Calculated properties

Formula; Space group; System; Functional; Thermoelectric power at room temperature and a carrier density of 1e+18 cm⁻³ [μV K⁻¹]; Thermoelectric power at room temperature and a carrier density of 1e+19 cm⁻³ [μV K⁻¹]; Thermoelectric power at room temperature and a carrier density of 1e+20 cm⁻³ [μV K⁻¹]; Thermoelectric power at room temperature and a carrier density of 1e+21 cm⁻³ [μV K⁻¹]
tin disulfide; #166; holes; HSE06 with spin–orbit coupling; 715; 517; 319; 132